| Crystal | Space group | Functional | Result |
|---|---|---|---|
| Ba3Bi4Li4 | Immm, orthorhombic | r2SCAN+rVV10 | average volume per atom 30 Å3/atom |
| Y5Te7 | C2/m | r2SCAN+rVV10 | ρ 5.81 g/cm^3; energy relative to competing phases 34 meV/atom; cohesion energy 4.92 eV atom⁻¹; N(E_F) 0.23 per eV per atom |